DFT-r2SCAN run on La2Rh4In3 [Cmce] finished: magnetic moment = 0.0 μB/atom